Simulation summary

Formula, System, Functional, Remark, "Reaction energy E_rxn, non-interacting separate adsorbates [eV]"
the reaction CH3I* → CH3* + I* on Al-terminated NiAl(100), -, r2SCAN+rVV10//rev-vdW-DF2, not checked against measurements, -2.62
the reaction CH2CHCCCHCHC* → CHCHCCCHCHC* + H* on Ir(100), -, RPBE//rev-vdW-DF2, not checked against measurements, -0.20
the reaction cyclo[C(O)CCH2CHCHCCHCH]* + O* → cyclo[C(O)CCHCHCHCCHCH]* + OH* on Rh(100), -, rev-vdW-DF2, not checked against measurements, -0.08
elementary step CH3CHCHC* → CH2CHCHC* + H* on the Al/Cu-terminated θ-CuAl2(101) surface, -, optB88-vdW//rev-vdW-DF2, not checked against measurements; the surface itself rearranges, 0.30
surface reaction Mo(acac)2(ads) → Mo(CH3C(O)CHC(CH2)O)(acac)(ads) + H(ads) on Mo(111), acac: acetylacetonate, optB88-vdW//rev-vdW-DF2, this method puts whole depositions too far uphill, -0.26
reaction HCOOH* → HCO* + OH* on Ru(0001) precovered with 1.3 cod per nm², "1.59 nm² cell, cod: 1,5-cyclooctadiene", rev-vdW-DF2, not checked against measurements, -0.51
reaction Al(N(CH3)2)2Br* → Al(N(CH3)2)Br* + N(CH3)2* on Al-terminated D023-ZrAl3(110), -, rev-vdW-DF2, this method puts whole depositions too far uphill, -0.34
reaction AlH(N(CH3)2)2* → Al(N(CH3)2)2* + H* on Al/Ru-terminated RuAl(110), -, r2SCAN+rVV10//rev-vdW-DF2, this method puts whole depositions too far uphill; the slab's lower magnetic state isn't used, 0.22